Zinc-site aluminum in orthorhombic Zn2CdMgO4 (Pmm2) (site fraction 1/8) was studied in r²SCAN, where its computed widest band gap in the vicinity of the Fermi level equals 1.258 eV and its computed energy separation between the highest filled and lowest empty states equals 0.000 eV. Within GGA-PBEsol, a neutral Ba interstitial in Ba2AuP (R-3m) (28-atom cell) is found to have a computed widest band gap in the vicinity of the Fermi level of 0.353 eV and a computed energy separation between the highest filled and lowest empty states of 0.000 eV. Bi substituting for Cd (site 2 of 3) in CdO (R3m) (1 in 21) was studied in r²SCAN, where its computed widest band gap in the vicinity of the Fermi level equals 0.734 eV and its computed energy separation between the highest filled and lowest empty states equals 0.000 eV. In experiments on undoped CdO (Fm-3m), the optical gap is 2.1 eV (mostly optical gaps, may exceed electronic gap). Sulfur-site silicon in tetragonal germanium disulfide (I-42d) (site fraction 1/20) was studied in HSE, where its computed widest band gap in the vicinity of the Fermi level equals 1.944 eV and its computed energy separation between the highest filled and lowest empty states equals 1.944 eV. Experiment gives undoped GeS2 (phase not stated) a band gap of 3.4 eV.